Simulation summary

Formula & Space group & Theory & Result \\
\hline
ZrSnS$_{3}$Se & Imm2 & HSE & calculated widest band gap in the vicinity of the Fermi level 0.740 eV; calculated ε(lowest unoccupied) − ε(highest occupied) 0.740 eV \\
Rh$_{2}$Al$_{3}$In$_{3}$ & Pmc2$_{1}$ & optPBE-vdW & average DOS within approximately ±0.4 eV of the Fermi level 0.384 states/eV per atom; enthalpy of mixing ΔH$_{mix}$ from the Pnma end members RhIn$_{3}$ and RhAl$_{3}$ 57.54 meV/atom \\